Calculated properties

| Crystal | System | Functional | Remark | Result |
|---|---|---|---|---|
| antiparallel bilayer of CdI2-type CaCl2 midway between AbC AcB and AbC BaC stacking | atomic planes listed from the bottom, A/B/C for anions and a/b/c for cations | HSE06-D3(BJ) on r2SCAN+rVV10 geometries | not checked against measurements; sensitive to the layer spacing, which this method didn't relax | E − E(AbC AcB) 22.33 meV per unit cell |
| AbC BaC structure of the antiparallel (AP) bilayer with MgCl₂ above HfS₂ | stacking notation starts at the bottom, capitals mark anions, common in-plane lattice imposed on the layers | r2SCAN+rVV10 | not checked against measurements | E − E(AbC AcB) 6.20 meV per unit cell; interlayer gap Δz between the interfacial atomic planes 3.158 angstrom; electrostatic potential jump from the vacuum below to the vacuum above 70.0 mV; interlayer C-mode frequency (rigid-layer approximation) 15.9 1/cm; rigid-layer breathing mode frequency 37.1 1/cm; interlayer charge transfer (electrons moved from the lower to the upper layer) -1.66 ×10¹² cm⁻² |
| bilayer of BiTeI (I-Bi-Te from the bottom) on BiTeI (Te-Bi-I from the bottom) in AbC CbA stacking | atomic planes listed from the bottom, A/B/C for anions and a/b/c for cations | r2SCAN+rVV10 | not checked against measurements | E − E(AbC AcB) 76.18 meV per unit cell; interlayer gap Δz between the interfacial atomic planes 4.069 angstrom |